{"compound": "tantalum disilicide", "space_group": "P6222", "system": "C40 crystal, shear plane (0001), shear direction [01-10], cell otherwise free to relax", "method": "r2SCAN meta-GGA", "length of the most stretched Si–Si bond at 17.5% shear strain [Å]": 2.703, "length of the most stretched Si–Si bond at 18.8% shear strain [Å]": 2.731, "length of the most stretched Si–Si bond at 19.2% shear strain [Å]": 2.751, "length of the most stretched Si–Si bond at 20.1% shear strain [Å]": 2.783, "length of the most stretched Si–Si bond at 21% shear strain [Å]": 2.825}
{"compound": "cobalt disilicide", "space_group": "Fm-3m", "system": "fluorite structure, (110)[001] shear, other stress components relaxed", "method": "r2SCAN meta-GGA", "remark": "the structure may change to another form before the highest stress; past the first instability in r2SCAN", "length of the most stretched Si–Si bond at 28% shear strain [Å]": 3.119, "length of the most stretched Si–Si bond at 31.5% shear strain [Å]": 3.177, "length of the most stretched Si–Si bond at 35% shear strain [Å]": 3.247, "length of the most stretched Si–Si bond at 38.5% shear strain [Å]": 3.339, "length of the most stretched Si–Si bond at 42% shear strain [Å]": 3.894}